At the DFT (r2SCAN) level, La₂Ga₃Ge (P6̄m2) shows an average Bader charge of La of 1.43 e, an average Bader charge of Ga of -0.62 e and an average Bader charge of Ge of -0.98 e.
At the DFT (r2SCAN) level, FeAs₄ (C2/m) shows an electron effective mass m* of 0.40 m_0.